crystal & space group & case & functional & remark & result \\
\hline
gas-phase proton-transfer reaction SiHCl₃ + H₂O₂ → SiCl₃OOH + H₂ & - & - & ωB97X-D3(BJ) & - & molar reaction entropy ΔrS at T = 298 K and p = 1 bar -35.1 J/(mol K); ZPE contribution to the enthalpy of reaction -18.7 kJ mol⁻¹ \\
wurtzite GaN & - & gallium on the nitrogen site, charge 0, spin 1, about C3v symmetry, nucleus: N with 4 Ga at 1.92 to 1.97 Å, 3.39 Å from the atom with the most spin, mean of 3 alike & DD-PBE0 on HSE06 geometries & - & isotropic part of the nitrogen-14 hyperfine tensor 3.01 MHz; axial part b of the ¹⁴N hyperfine interaction (A∥ = a_iso + 2b) 0.94 MHz; ∫(ρ↑ − ρ↓) dV over the atom's Voronoi cell 0.033 electrons \\
cubic BAs & F-43m & interstitial nitrogen, [defect] = 1×10²⁰ cm⁻³, q = +1, ignoring scattering from mobile carriers & PBEsol (partly with r²SCAN force constants) + T-matrix and Boltzmann transport & the same calculation in r2SCAN missed its lab check on dopants that give free carriers; from a small supercell, whose images affect the defect strongly; rough, as an atom is too loosely held to be harmonic; rough, as its distortion may be an artifact of one k-point & lattice thermal conductivity κL at 200 K 173 W/(m K); lattice thermal conductivity κL at 400 K 115 W/(m K); lattice thermal conductivity κL at 600 K 91.6 W/(m K) \\
the reaction Ru(CH3)Cp(CO)2* + O* → Ru(CH3)(CO)2* + cyclo[CH(O)CHCHCHCH]* on Ru(0001) & - & - & r²SCAN+rVV10//rev-vdW-DF2 & the same calculation in rev-vdW-DF2 missed its lab check; only an estimate, as no saddle converged & barrier height from the separately adsorbed reactants 2.02 eV \\
180-degree domain wall lying in (010) in ferroelectric Pca21 HfO₂ & - & with the tetragonal pattern reversed and the polar layers in register, which is locally Pbca, strained across the polar axis by +3% along a and 0% along b & LDA on r²SCAN+rVV10 geometries & not checked against measurements & γDW -17.5 mJ/m²; barrier for the whole wall to move one step, with oxygen staying in its cation tetrahedron 740.5 mJ/m² \\
amorphous 4:2:3 indium-gallium-zinc oxide & - & Ga atom (with a share of the trapped electrons; neighbours O at 1.87, 1.94, 1.97 and 2.32 Å; nearest metal In at 2.78 Å; 1.45 Å from the defect) at an O vacancy (charge 0; the missing O was bonded to 2 In and 1 Ga; nearest metals Ga at 1.4 Å, In at 1.8 Å, In at 2.3 Å, Zn at 2.7 Å and Zn at 3.4 Å) & r²SCAN & not checked against measurements; a learned potential made the glass; with the core hole its sign may differ & initial-state ΔBE(Ga 1s) vs. the Ga mean in the defect-free film 0.22 eV; initial-state Ga 1s core-level binding energy shift relative to the same atom in the defect-free structure 0.22 eV \\
α-cristobalite SiO₂(101) with a surface fluorine density of 4.9 nm⁻² & - & etch step (*O)3SiF + HCl(g) → (*O)2SiClF + *OH (HCl breaking the Si-O back bond), simulation box with 1.63 nm² in-plane area & r²SCAN+rVV10 & - & equilibrium length of the product's new Si-Cl bond 2.04 angstrom; equilibrium length of the product's new O-H bond 0.96 angstrom \\
dimerized Ge(100)-(2×1) with each dimer atom's dangling bond saturated by one H & - & ordered monolayer of the alkene C12H7F17 (Ge-H* + R-CH=CH2 → Ge-CH2CH2R*, R = 1H,1H,2H,2H-perfluorodecyl), molecular coverage 3.13 nm⁻², 2 per periodic cell & rev-vdW-DF2 & not checked against measurements & energy of reaction per attached molecule starting from the unfunctionalised substrate and the gas (negative if downhill) -1.97 eV; area-normalised energy of reaction between the uncoated substrate and the vapour (negative when exothermic) -6.2 eV/nm² \\
amorphous 2:1:3 indium-gallium-zinc oxide & - & O atom (neighbours Ga at 1.79 Å (which has 4 O), In at 2.13 Å (5 O), In at 2.17 Å (4 O); 2.68 Å from the defect) at an O vacancy (charge 0; the missing O was bonded to 1 In, 2 Ga and 1 Zn; nearest metals Ga at 1.5 Å, In at 1.9 Å, Zn at 2.0 Å, Ga at 2.4 Å and In at 3.2 Å) & r²SCAN & such values missed their lab check; a learned potential made the glass & ¹⁷O quadrupolar coupling constant C_Q 5.07 MHz; EFG tensor asymmetry 0.63 \\
reaction MoCp(CO)2* → Mo(CO)2* + (Cp)* on Mo(321) & - & - & r²SCAN+rVV10//rev-vdW-DF2 & the same calculation in rev-vdW-DF2 missed its lab check; the saddle has no imaginary mode on a rigid slab; the barrier may be too low, as DFT didn't follow the whole path; the saddle is mainly another motion than the bond's breaking & transition-state energy relative to the adsorbed reactant 0.31 eV \\
gas-phase reaction HN(CH3)2 → CH3NCH2 + H2 & - & - & rev-vdW-DF2//PBE0-D3(BJ) & the same calculation in ωB97M-V missed its lab check on main-group barriers & activation enthalpy of an individual reaction step at 298 K 382.1 kJ mol⁻¹ \\
organosilicate glass (SiCOH) with one methyl group to each Si (modelled as Si22C22O33H66) & - & reaction Si-CH3 + NH3 → Si-NH2 + CH4 of one molecule with one Si-CH3 bond, mean over 2 typical bonds & r²SCAN on r²SCAN+rVV10 geometries & barely checked against measurements; the glass is a bond-switching model; probably about 0.2 eV too low, to judge by coupled cluster on molecules; the molecule may have easier ways to react; at some sites it includes the molecule's move from another atom, where it may react more easily & ΔE‡ relative to the molecule's lowest minimum beside the bond 2.04 eV \\